First-principles data

formula, symmetry, case, theory, remark, result, experiment
Au2CuSn3, P-3m1, "(10-10) surface, 3.7 Å film", r2SCAN, doubtful: it includes the strain energy of another functional's geometry, surface energy 0.6 J/m², -
(001) rock-salt cadmium oxide surface, -, t_film = 9.4 Å, PBEsol, doubtful, work function 5.0 eV, -
trigonal Ga3PAsSb, P3m1, -, PET-OMAD-S (machine-learned potential), -, lowest optical phonon at the zone centre (negative if imaginary) 46.51 cm⁻¹, -
orthorhombic tantala (Ta2O5), Cmmm, "(010) facet, t_film = 6.6 Å", AM05, -, electron affinity 3.6 eV, Ta2O5 (phase not stated): electron affinity = 3.3 eV
trigonal Ti3CN2, P-3m1, "sulfur incorporated on the nitrogen sublattice, substitution level 1/8", SevenNet-l3i5 (machine-learned potential), -, substitution energy 2.0 eV, -
HgSbSe2S, -, 2D sheet, PBEsol, -, mean distance to the nearest neighbour 2.468 Å; height between the outermost atoms 5.282 Å; lattice constant a 6.502 Å; lattice constant b 6.593 Å; mean distance from S to its nearest neighbour 2.382 Å; mean distance from Se to its nearest neighbour 2.511 Å, -
(100) eta-Ta2N3 surface, Pnma, t_film = 8.2 Å, PBE, -, work function 4.8 eV, -
hexagonal WZrN2, P-6m2, -, PBEsol, -, lattice constant a 3.640 Å; lattice constant c 4.381 Å, -
Cu3AsSe4, I-42m, "Mg substituting for Cu (site 1 of 2), 1 in 12", PBEsol, -, density of states within about 0.4 eV of the Fermi level 0.391 states/eV per atom, -
hexagonal In2SeS, P-6m2, -, MACE-MPA-0+D3(BJ) (machine-learned potential), -, shear modulus (Hill average) 16.06 GPa; Young's modulus (Hill average) 40.35 GPa; elastic constant C11 74.68 GPa; elastic constant C12 29.50 GPa; elastic constant C13 7.90 GPa; elastic constant C33 34.90 GPa, -
Pb2CdBr6, -, 2D sheet, HSE06@PBE, -, calculated band gap 3.9 eV, -
IrAsI, P3m1, "sheet, 1 layer", optB88-vdW, -, energy of formation 0.1 eV per atom, -
tellurium-I, -, "neutral copper at an interstitial site, supercell size: 27 atoms", PBE+D3(BJ), -, largest shift of a host atom 0.287 Å, -
CsCl-type LaZn, Pm-3m, -, PBE, -, Poisson's ratio (Hill average) 0.273; longitudinal speed of sound in a polycrystal 3.545 km/s; transverse speed of sound in a polycrystal 1.982 km/s; elastic Debye temperature 219.8 K, -
(11-20) rhombohedral InCuSTe surface, R3m, t_film = 6.3 Å, PBEsol, -, ionization potential 4.8 eV, -
cubic AgKCsSbCl6, F-43m, -, PW91, -, hole mass (harmonic mean over directions) 0.419 m_e, -
trigonal Al10WTa, P312, "neutral vacant aluminum site (site 1 of 5), vs. pure elements, 36 atoms/cell", PBE, -, defect formation energy 2.1 eV, -
tetragonal CuPb2TeO6, I4/m, "nitrogen incorporated on the oxygen sublattice (1-fold site), substitution level 1/30", r2SCAN+rVV10, -, net spin moment of the cell 6 μB; largest spin moment on one atom 0.693 μB, -
Mo2HfS6, -, 2D sheet, AM05, -, density of states within about 0.4 eV of the Fermi level 0.461 states/eV per atom; highest zone-centre vibration of the computed cell 396.4 cm⁻¹, -
anti-Ruddlesden-Popper Sr4Sb2O, I4/mmm, -, HSE06@PBE, -, calculated smallest direct gap 1.749 eV, -
Sr2TiNbO6, I4/m, -, PBEsol, -, density of states within about 0.4 eV of the Fermi level 0.206 states/eV per atom, -
cubic Ni20Mg3B6, Fm-3m, "platinum incorporated on the nickel sublattice (14-fold site), substitution level 1/20", LDA, doubtful, density of states within about 0.4 eV of the Fermi level 0.711 states/eV per atom, -
monoclinic Ga6InAlP2As6, Cm, -, PW91, doubtful: it includes the strain energy of another functional's geometry, energy of mixing from InGa3PAs3 and AlGa3PAs3 in the Pm structure 0.951 meV/atom, -
tetragonal PtRuNb2, P4/mmm, -, PBEsol, -, density of states within about 0.2 eV of the Fermi level 0.761 states/eV per atom; mean Fermi velocity 4.674 10⁵ m/s, -
(10-10) rhombohedral Zn2CuIrLu4 surface, R-3m, t_film = 5.5 Å, r2SCAN, -, surface energy 1.5 J/m², -
(001) orthorhombic Ni2CoSi6 surface, Immm, t_film = 11.3 Å, PBEsol, -, surface energy 1.6 J/m², -
Cu2InAlO4, C2/m, "(010) surface, 7.7 Å film", PBE, -, ionization potential 4.6 eV, -
trigonal Nb2TaTiN4, P3m1, "antimony incorporated on the tantalum sublattice, substitution level 1/4", r2SCAN, -, lattice constant a 2.976 Å; lattice constant c 11.03 Å; mean distance from the doped site to its 6 nearest neighbours 2.355 Å; change in volume per atom 2.037 %, -
Se2SiO6, P21/c, -, SevenNet-l3i5 (machine-learned potential), without LO-TO splitting, top optical phonon 829 cm⁻¹, -
WTa, -, "thin film exposing the (100) face, around 8 angstroms thick, outermost tantalum swapped out for vanadium", PBE, -, work function 3.7 eV, -
monoclinic Os2P2NCl, Pc, -, PET-OMAD-S (machine-learned potential), -, lowest optical phonon at the zone centre (negative if imaginary) 124.2 cm⁻¹, -
(111) L12 Ni3Pt surface, Pm-3m, t_film = 4.2 Å, PBEsol, -, density of states within about 0.2 eV of the Fermi level 1.747 states/eV per atom; spin polarisation near the Fermi level -77.93 %; largest spin moment on one atom 0.753 μB, -